{"compound": "Y2NaC", "space_group": "P-3m1, trigonal", "method": "DFT (r2SCAN)", "density [g/cm³]": 3.34, "energy above competing phases [meV/atom]": 37, "cohesive energy [eV/atom]": 4.51, "states at Fermi level [per eV per atom]": 0.53}
{"compound": "Cu2BaKS4", "space_group": "Amm2, orthorhombic", "method": "DFT (r2SCAN)", "density [g/cm³]": 3.60, "energy above competing phases [meV/atom]": 102, "cohesive energy [eV/atom]": 3.77, "states at Fermi level [per eV per atom]": 0.35}
{"compound": "Fe4BP", "space_group": "P4/mcc", "method": "DFT (r2SCAN)", "density [g/cm³]": 7.07, "energy above competing phases [meV/atom]": 154, "cohesive energy [eV/atom]": 4.84, "states at Fermi level [per eV per atom]": 0.75}
{"compound": "KCaInSb2", "space_group": "I-4m2", "method": "r2SCAN+rVV10", "density [g/cm³]": 4.22, "cohesive energy [eV/atom]": 2.95}
{"compound": "TaTl8S", "space_group": "P-3m1", "method": "r2SCAN+rVV10", "density [g/cm³]": 11.48, "energy above competing phases [meV/atom]": 50, "cohesive energy [eV/atom]": 3.19, "states at Fermi level [per eV per atom]": 0.51}
{"compound": "TiCu2K2S4", "space_group": "P42/mcm, tetragonal", "method": "DFT-PBE", "density [g/cm³]": 3.13, "cohesive energy [eV/atom]": 4.00}
{"compound": "GdNaO2", "space_group": "I41/amd, tetragonal", "method": "DFT (r2SCAN)", "density [g/cm³]": 6.22, "energy above competing phases [meV/atom]": -117, "cohesive energy [eV/atom]": 5.65}
{"compound": "Ta3B8", "space_group": "C2/m, monoclinic", "method": "DFT (r2SCAN)", "density [g/cm³]": 9.93, "cohesive energy [eV/atom]": 7.29, "states at Fermi level [per eV per atom]": 0.17}
{"compound": "MnCdCs2Cl6", "space_group": "P4/mmm, tetragonal", "method": "r2SCAN+U", "density [g/cm³]": 3.83, "energy above competing phases [meV/atom]": 8}
{"compound": "Co6MgSi6", "space_group": "P6/mmm, hexagonal", "method": "DFT (r2SCAN)", "density [g/cm³]": 6.01, "energy above competing phases [meV/atom]": 108, "cohesive energy [eV/atom]": 4.80, "states at Fermi level [per eV per atom]": 0.32}
{"compound": "Cs2WSe4", "space_group": "Pnma", "method": "r2SCAN+rVV10", "density [g/cm³]": 5.03, "energy above competing phases [meV/atom]": -96, "cohesive energy [eV/atom]": 4.01}
{"compound": "cesium copper tribromide", "space_group": "C2221, orthorhombic", "method": "r2SCAN+rVV10", "density [g/cm³]": 4.86, "energy above competing phases [meV/atom]": 10, "cohesive energy [eV/atom]": 2.96}
{"compound": "NaB2F7", "space_group": "C2/c, monoclinic", "system": "spin polarisation off", "method": "DFT-PBE", "density [g/cm³]": 2.05, "cohesive energy [eV/atom]": 5.07}
{"compound": "As2Te", "space_group": "P-3m1, trigonal", "method": "r2SCAN+rVV10", "density [g/cm³]": 6.16, "energy above competing phases [meV/atom]": 51, "cohesive energy [eV/atom]": 2.83, "states at Fermi level [per eV per atom]": 0.05}
{"compound": "TiBr", "space_group": "P-3m1", "method": "rev-vdW-DF2", "density [g/cm³]": 5.01, "energy above competing phases [meV/atom]": 133, "states at Fermi level [per eV per atom]": 0.80}
{"compound": "YbCrB4", "space_group": "Cmmm", "method": "DFT (r2SCAN)", "density [g/cm³]": 7.72, "energy above competing phases [meV/atom]": -97, "cohesive energy [eV/atom]": 5.67, "states at Fermi level [per eV per atom]": 0.77}
{"compound": "VLiCs2O4", "space_group": "Cmc21, orthorhombic", "method": "DFT-PBE", "density [g/cm³]": 4.06, "cohesive energy [eV/atom]": 4.88}
{"compound": "OsIrLi4O7", "space_group": "P1, triclinic", "method": "DFT (r2SCAN)", "density [g/cm³]": 6.71, "cohesive energy [eV/atom]": 4.75}
{"compound": "NiCr2TiO6", "space_group": "R3", "method": "r2SCAN+U", "density [g/cm³]": 5.14, "energy above competing phases [meV/atom]": 16}
{"compound": "TcSnO4", "space_group": "I41md, tetragonal", "method": "DFT (r2SCAN)", "density [g/cm³]": 6.69, "energy above competing phases [meV/atom]": 22, "cohesive energy [eV/atom]": 5.23}
{"compound": "Tl5Se2Br", "space_group": "I4/mcm, tetragonal", "method": "DFT (r2SCAN)", "density [g/cm³]": 8.35, "energy above competing phases [meV/atom]": -3, "cohesive energy [eV/atom]": 2.69}
{"compound": "CoLi2Cl4", "space_group": "Cmmm, orthorhombic", "method": "r2SCAN+U", "density [g/cm³]": 2.67, "energy above competing phases [meV/atom]": 0}
{"compound": "B2H6", "space_group": "P21/c", "method": "r2SCAN+D4", "density [g/cm³]": 0.64, "energy above competing phases [meV/atom]": 8, "measured": "B2H6 (phase not stated): density = 0.577 g/cm³ (90 K, solid)"}
{"compound": "Ca2Rb3H7", "space_group": "I4/mmm, tetragonal", "method": "DFT-PBE", "density [g/cm³]": 2.33, "energy above competing phases [meV/atom]": 12, "cohesive energy [eV/atom]": 2.18}